Computed values

tetragonal Li2BaSiS4 [#121], (100) facet
functional: r2SCAN
ionization potential: 6.28 eV

monoclinic K2LiVO4 [#12], (110) facet
functional: r2SCAN
ionization potential: 5.13 eV

scheelite-type KReO4, (001) facet
functional: r2SCAN
ionization potential: 7.99 eV

Ca4ZnO5 [I4], (130) surface
functional: r2SCAN
ionization potential: 4.19 eV

monoclinic Zn3SeS2 [#9], (010) facet
functional: r²SCAN+rVV10
ionization potential: 6.21 eV

orthorhombic LiAlTiO4 [#74], (110) facet
functional: r2SCAN
ionization potential: 6.48 eV

monoclinic Y2Cl3 [#12], (20-1) facet
functional: r2SCAN
ionization potential: 3.75 eV

beta-KSiH3, (210) facet
functional: r2SCAN
ionization potential: 4.39 eV